Computed values

Formula	Symmetry	System	Functional	Remark	Result
monoclinic O9P2Te2	Cc, monoclinic	-	r2SCAN	-	net moment 0.00 μB per atom
Y3InSe6	R3	-	HSE06	-	theoretical band gap 2.11 eV
cubic Mn2PdS4	Fd-3m, cubic	-	r2SCAN	-	depth of absorption at 30.4 nm by TDDFT 37.9 nm; depth of absorption at 58.4 nm by TDDFT 10.3 nm; reflectance at 30.4 nm by TDDFT 0.34 %; reflectance at 58.4 nm by TDDFT 16.7 %
stannite-type CdCu2SiTe4	-	-	r2SCANh, of the electrons alone, at long wavelengths	-	birefringence 0.072; refractive index 3.054
monoclinic MgO6ReSr2	C2/m, monoclinic	-	r2SCAN, for the best-conducting or the mean polarisation	-	energy of the lowest plasmon for the best-conducting or the mean polarisation 1.02 eV
RhTe2	Pa-3	(100) surface	r2SCAN	-	work function 4.57 eV
rhombohedral Ru4SiTi3	R-3m, rhombohedral	-	G0W0 from r2SCAN	a lower bound	lifetime of electrons at 2 eV by G0W0 32.9 fs; inelastic mean free path of electrons at 2 eV by G0W0 5.5 nm; lifetime of holes at 2 eV by G0W0 32.9 fs; inelastic mean free path of holes at 2 eV by G0W0 8.4 nm
trigonal AsI2La2	P-3m1, trigonal	-	rev-vdW-DF2	-	density 5.59 g/cm³; energy above competing phases -32 meV/atom; states at Fermi level 0.38 per eV per atom